Simulation summary

## wolfram in No. 229, exchange of a solute Pd atom with a neighboring W vacancy, 2.74 Å jump with fractional vector 0.5, 0.5, 0.5
RPBE results
remark: not checked against measurements
activation barrier for the jump: 0.78 eV

## elemental ruthenium in No. 194, exchange of a solute Si atom with a neighboring Ru vacancy, 2.7 Å jump with fractional vector 1, 1, 0
DFT (r2SCAN) results
remark: not checked against measurements
activation barrier for the jump: 0.55 eV

## elemental tantalum in No. 229, exchange of a solute Ti atom with a neighboring Ta vacancy, 2.86 Å jump with fractional vector 0.5, 0.5, 0.5
RPBE results
remark: not checked against measurements
activation barrier for the jump: 0.50 eV